Within r2SCAN, from the optical spectrum, Ta<sub>2</sub>Ni<sub>9</sub>Cu [C2/m, #12] is found to have a Drude plasma frequency of 3.45 eV.

Within r2SCAN+rVV10, from the optical spectrum, Y3Se4 [C2/m] is found to have a Drude plasma frequency of 3.06 eV.

Within r2SCAN meta-GGA, ScInTe3 [R3m] (carriers: holes, per-atom: 0.05) is found to have a r2SCAN superconducting transition temperature at a doping of 0.05 holes per atom of 0.0 K, a r2SCAN-based critical temperature for superconductivity in anisotropic theory under p-type doping of 0.05 holes per atom of 0.0 K, a r2SCAN λ<sub>ep</sub> at a hole doping of 0.05 h⁺/atom of 0.195 and a logarithmic average frequency of the Eliashberg function α²F(ω) from r2SCAN with 0.05 doped holes per atom of 7.2 meV.

BaMg<sub>2</sub>Ge<sub>2</sub> [I4/mmm, #139] was studied in r2SCAN meta-GGA, where its calculated E<sub>gap</sub> equals 0.00 eV.